First-principles data

| compound | space group | method | remark | result |
|---|---|---|---|---|
| C₈H₂₈F₆N₂O₄V₂ | P1̄, #2 | PET-OMat-S+D3(BJ) (machine-learned potential) | - | lowest Γ-point phonon frequency excluding acoustic modes (imaginary reported as negative) 44.48 1/cm |
| ordered PtSi₀.₂₅Ge₀.₇₅ | Pm, #6 | revTPSS | doubtful: it includes the strain energy of another functional's geometry | ΔEf -0.55 eV per atom |